First-principles data

We ran DFT-r2SCAN on Pd [Fm-3m] (uniaxial strain ∥ [111]: +1%, transverse dimensions constant) and found that its computed energy gap is 0.0 eV. In experiments on unstrained Pd (Fm-3m), the band gap is 0 eV (a metal, no gap).
We ran PBE+D3(BJ) on alpha-SnO [P4/nmm] (+3.6% biaxial strain in the (001) plane) and found that its lattice parameter a is 3.976 angstrom, its c-axis lattice parameter is 4.617 angstrom, its volumetric mass density is 6.130 g/cm^3, its ⟨d_NN⟩ is 2.278 angstrom, its minimum first-shell distance around Sn is 2.278 angstrom and its maximum distance from Sn to its first-shell neighbors is 2.278 angstrom. Experiment gives unstrained SnO (P4/nmm) a density of 6.4465 g/cm³ (273 K, specific gravity, calcined at 300 C). Experiment gives unstrained SnO (litharge type (B10), P4/nmm) a = 3.796 Å.